Within r2SCAN+rVV10//rev-vdW-DF2, the reaction Al(CH3)2Cl* → Al(CH3)2* + Cl* on Al-terminated γ-TiAl(110) precovered with 8.8 Cl per nm² (1.37 nm² cell) (remark: the same calculation in rev-vdW-DF2 missed its lab check on clean surfaces' barriers; the barrier may be far too high, as the path may not begin at the reactant's lowest pose; the surface itself rearranges; counts from the reactant's rearranged layer; the search may have missed a lower arrangement of the layer; may include a further rebuilding of the surface; the layer is metastable; getting through the layer probably has a higher barrier; the slab's lower magnetic state isn't used; it binds differently on the clean surface) is found to have a TS energy shift, covered minus clean surface, gas-referenced of 1.83 eV.

SiH4* → SiH3* + H* on Mo(110) already carrying 5.3 × 10¹⁴ Cl adatoms/cm² (1.12 nm² cell) was studied in r2SCAN+rVV10//rev-vdW-DF2 (remark: the same calculation in rev-vdW-DF2 missed its lab check on clean surfaces' barriers; the layer rearranges into a higher form than its reference, and a lower one may exist; the clean surface's value is doubtful), where its TS energy shift, covered minus clean surface, gas-referenced equals 0.83 eV.

Within RPBE//rev-vdW-DF2, the splitting of surface-bound CCHCHCHC into surface-bound CCHCHCC and H on the Al/Ni-terminated (110) face of NiAl already carrying 8.5 adsorbed oxygen atoms per square nanometer (0.94 nm² cell) (remark: the surface itself rearranges; the layer rearranges into a higher form than its reference, and a lower one may exist) is found to have a TS energy shift, covered minus clean surface, gas-referenced of 1.12 eV.

the reaction Pt(MeCp)(CH3)3* → Pt(MeCp)(CH3)2* + CH3* on Si-terminated PtSi(011) (axes b < a < c) precovered with 3.8 N(CH3)2 per nm² (1.58 nm² cell) was studied in r2SCAN+rVV10//rev-vdW-DF2 (remark: the same calculation in rev-vdW-DF2 missed its lab check on clean surfaces' barriers; it binds differently on the clean surface), where its TS energy shift, covered minus clean surface, gas-referenced equals 0.50 eV.

N2H4(ad) → 2 NH2(ad) on Rh(111) (NH precoverage: 7.9 nm⁻²) (1.01 nm² cell) was studied in optB88-vdW//rev-vdW-DF2 (remark: the same calculation in rev-vdW-DF2 missed its lab check on clean surfaces' barriers; the barrier may be too high, as the path starts above the reactants' lowest state; the layer rearranges into a higher form than its reference, and a lower one may exist), where its TS energy shift, covered minus clean surface, gas-referenced equals 1.46 eV.

Within RPBE//rev-vdW-DF2, the reaction Ru(cymene)(chd)* → Ru(cyclo[CH2CHCHCHCHCH])(cymene)* + H* on Ru(0001) precovered with 3.8 NH per nm² (1.59 nm² cell, chd: 1,3-cyclohexadiene, cymene: p-cymene) (remark: it binds differently on the clean surface) is found to have a TS energy shift, covered minus clean surface, gas-referenced of 0.98 eV.

the reaction Ir(EtCp)(cod)* → Ir(cod)* + (EtCp)* on Ir(111) precovered with 3.7 NH per nm² (1.61 nm² cell, cod: 1,5-cyclooctadiene) was studied in rev-vdW-DF2 (remark: this method missed its lab check on clean surfaces' barriers; the search may have missed a lower arrangement of the layer; the saddle is mainly another motion than the bond's breaking; it binds differently on the clean surface; the clean surface's value is doubtful), where its TS energy shift, covered minus clean surface, gas-referenced equals 0.70 eV.

the reaction Cu(hfac)(vtms)* → Cu(vtms)* + hfac* on Al-terminated θ-CuAl2(001) precovered with 21.9 Cu per nm² (1.83 nm² cell, hfac: hexafluoroacetylacetonate, vtms: vinyltrimethylsilane, SiC5H12) was studied in rev-vdW-DF2 (remark: this method missed its lab check on clean surfaces' barriers; the saddle has no imaginary mode on a rigid slab; the surface itself rearranges; counts from the reactant's rearranged layer; the layer is metastable; it binds differently on the clean surface), where its TS energy shift, covered minus clean surface, gas-referenced equals 1.21 eV.

Within rev-vdW-DF2, Co(CO)3(NO)* → Co(CO)2(NO)* + CO* on Si/CoSi2(111) (Si-terminated substrate, 16.1 added Si/nm²) (1.12 nm² cell) (remark: this method missed its lab check on clean surfaces' barriers; it binds differently on the clean surface; the clean surface's value is doubtful) is found to have a TS energy shift, covered minus clean surface, gas-referenced of 0.14 eV.

the reaction Ni(CH2CHCH2)(Cp)* → Ni(CH2CHCH)(Cp)* + H* on Ni/Si-terminated NiSi(111) precovered with 2.6 Si per nm² (1.16 nm² cell) was studied in optB88-vdW//rev-vdW-DF2 (remark: the same calculation in rev-vdW-DF2 missed its lab check on clean surfaces' barriers; the clean surface was searched harder than the layer; it binds differently on the clean surface), where its TS energy shift, covered minus clean surface, gas-referenced equals -0.13 eV.

Within RPBE//rev-vdW-DF2, the reaction OH* → H* + O* on Si-terminated tetragonal MoSi2(112) precovered with 12.1 O per nm² (1.24 nm² cell) (remark: the layer has a lower arrangement that the search missed; the barrier may be too high, as the path starts above the reactants' lowest state; the surface itself rearranges; may include a further rebuilding of the surface) is found to have a TS energy shift, covered minus clean surface, gas-referenced of 0.00 eV.

the decomposition of SiH3I* to SiH3* + I* over silicon-terminated C54 TiSi2(111) with additional preadsorbed silicon (15.4 atoms/nm²) (1.36 nm² cell) was studied in r2SCAN+rVV10//rev-vdW-DF2 (remark: the same calculation in rev-vdW-DF2 missed its lab check on clean surfaces' barriers; the surface itself rearranges; the layer is metastable; the clean surface's value is doubtful), where its TS energy shift, covered minus clean surface, gas-referenced equals -0.04 eV.